Calculated properties

| Compound | Space group | System | Method | Effective mass of electrons [mₑ] |
|---|---|---|---|---|
| orthorhombic ordered Zr<sub>0.75</sub>Hf<sub>0.25</sub>O<sub>2</sub> | Pmm2 | +2% axial strain in the [001] direction | r²SCAN | 0.91 |